Compound	Space group	Functional	Result
InGa2PAs2	P3m1	PBEsol+D3(BJ)	theoretical band gap 0.00 eV
Ba2BiI	R-3m	GLLB-SC	hole mass (harmonic mean over directions) 0.646 m_e